Simulation summary

* rhombohedral HfNb₃O₆ (R-3), for T = 300 K: DFT (r2SCAN) 50% quantile of the κL-weighted phonon frequency distribution 49 cm⁻¹, 90% quantile of the κL-weighted phonon frequency distribution 102 cm⁻¹